Simulation summary

vtms adsorbed on Al-terminated θ-CuAl2(001), vtms: vinyltrimethylsilane, SiC5H12 by optB88-vdW//rev-vdW-DF2 (remark: the same calculation in rev-vdW-DF2 missed its lab check on binding energies) -> adsorption free energy in the harmonic approximation at 200 °C and 10 Pa -0.21 eV, adsorption free energy in the harmonic approximation at 300 °C and 10 Pa 0.08 eV, adsorption free energy in the harmonic approximation at 400 °C and 10 Pa 0.36 eV
SiMe3(NMe2) adsorbed on amorphous SiO2 with 2.1 OSiMe3 and 2.1 OH per nm², coverage 0.69 per nm², intact by r²SCAN+rVV10 (remark: one small patch, and a learned potential made the glass; the surface is metastable, as it has a lower form) -> minimum H-bond length, surface O-H···N (H···acceptor distance) 1.69 Å, largest Si-N bond length change, adsorbed minus free molecule 0.037 Å, largest C-N bond length change, adsorbed minus free molecule 0.026 Å, largest C-H bond length change, adsorbed minus free molecule -0.010 Å